Calculated properties

| crystal | space group | method | result |
|---|---|---|---|
| monoclinic Bi2(O2)F6 | P2_1/c | r2SCAN | field gradient Vzz (Bi) -21.9 ×10²¹ V/m²; field gradient's asymmetry (Bi) 0.21; quadrupole coupling size (Bi) 224 MHz; highest NQR line (Bi) 37.2 MHz; field gradient Vzz (O) 14.1 ×10²¹ V/m²; field gradient's asymmetry (O) 0.03 |
| Y5Mg5Fe4Al12Si6 | P4/mmm | r2SCAN | field gradient Vzz (Fe) -3.63 ×10²¹ V/m²; field gradient's asymmetry (Fe) 0.74 |